Compound  System  Functional  Remark  ΔEB(O 1s) with respect to the pristine-film O average [eV]
melt-quenched amorphous InGaZnO4 (quench rate 3 K/ps)  O atom (neighbours Ga at 1.78 Å (which has 4 O), Zn at 1.92 Å (4 O), Zn at 1.95 Å (5 O); 2.55 Å from the defect) at an O vacancy holding one H (charge -1; as H on metal; the missing O was bonded to 2 In, 1 Ga and 1 Zn; nearest metals Zn at 1.7 Å, Ga at 1.7 Å, In at 2.0 Å, In at 2.3 Å and Zn at 3.2 Å)  LAK ΔSCF on r²SCAN geometries  not checked against measurements; a learned potential made the glass; it may ionize in a larger cell; metals trap two of the electrons, and in HSE06 such forms are almost never as stable as charge +1; without the cell's charged background, about 0.2 eV higher per unit of positive charge  -0.56